Simulation summary

BaAsH (P2_1/m, monoclinic) by PBEsol+SOC (remark: doubtful: the gap is so narrow that the bands may be inverted) → orientationally averaged effective hole mass (harmonic average) 0.243 m₀
indium aluminum gallium selenide (InAlGa2Se6) (Cm, monoclinic) by DFT-r2SCAN (remark: doubtful) → orientationally averaged effective hole mass (harmonic average) 1.072 m₀
Li3BiS4 (I-42m) by DFT (LDA) → orientationally averaged effective hole mass (harmonic average) 0.589 m₀
Zn5MgTe2Se4 (Cm, monoclinic) by DFT-r2SCAN → orientationally averaged effective hole mass (harmonic average) 0.393 m₀, Γ-point frequency of the computational cell's topmost phonon branch 319.7 cm-1
lithium bismuth antimonide (Li12BiSb3) (Pm-3m, cubic) by DFT-PBEsol → orientationally averaged effective hole mass (harmonic average) 0.257 m₀, Hill-averaged shear modulus G_H 26.31 GPa, Young's modulus E in the Hill approximation 62.24 GPa, Γ-point frequency of the computational cell's topmost phonon branch 389.1 cm-1, enthalpy of mixing ΔH_mix from the Fm-3m end members Li3Sb and Li3Bi 1.161 meV atom⁻¹, Poisson's ratio (Voigt–Reuss–Hill average) 0.183
hafnium tantalum iridium oxide (Hf2TaIrO8) (Cmm2, orthorhombic) by DFT (LDA) → orientationally averaged effective hole mass (harmonic average) 1.701 m₀
barium palladium hydride (Ba2PdH4) (I4/mmm, tetragonal) by DFT-r2SCAN → orientationally averaged effective hole mass (harmonic average) 1.944 m₀
BiZn2Ca2Sr2As3 (Cm, monoclinic) by HISS → orientationally averaged effective hole mass (harmonic average) 0.195 m₀, enthalpy of mixing ΔH_mix from the Cmc21 end members SrCaZnAs2 and SrCaZnBi2 13.97 meV atom⁻¹
magnesium lanthanum zirconium oxide (MgLa2ZrO6) (R-3, rhombohedral) by SOGGA → orientationally averaged effective hole mass (harmonic average) 1.097 m₀
NaGaPH (P3m1) by DFT-r2SCAN (remark: doubtful) → orientationally averaged effective hole mass (harmonic average) 0.282 m₀
cesium lithium zinc telluride (CsLiZnTe2) (P3m1, trigonal) by DFT (LDA) → orientationally averaged effective hole mass (harmonic average) 0.355 m₀
rhodium scandium sulfide (RhSc3S6) (R-3, rhombohedral) by DFT-PBEsol → orientationally averaged effective hole mass (harmonic average) 0.374 m₀, Hill-averaged shear modulus G_H 46.55 GPa, Young's modulus E in the Hill approximation 115.4 GPa, elastic constant C11 125.1 GPa, elastic constant C12 36.99 GPa, elastic constant C13 54.58 GPa
InCdPSe (R3m, rhombohedral) by DFT-PBEsol → orientationally averaged effective hole mass (harmonic average) 0.112 m₀, Hill-averaged shear modulus G_H 23.21 GPa, Young's modulus E in the Hill approximation 61.54 GPa, elastic constant C11 95.08 GPa, elastic constant C12 41.97 GPa
MgSn2O2Cl2 (C2/m, monoclinic) by rVV10 → orientationally averaged effective hole mass (harmonic average) 0.959 m₀
Sc2CuAsS2 (I-4m2, tetragonal) by DFT (LDA) → orientationally averaged effective hole mass (harmonic average) 1.081 m₀
ZnIn2Se4 (R3m) by r²SCAN+D4 → orientationally averaged effective hole mass (harmonic average) 0.229 m₀